compound; symmetry; system; method; volume per atom [Å3/atom]
Ge3 S2 Sn3 Te4; Cm, No. 8; -; PBEsol; 26.4
ZrNbSn; I4/mmm; +2% biaxial strain in the (110) plane; LDA; 21.0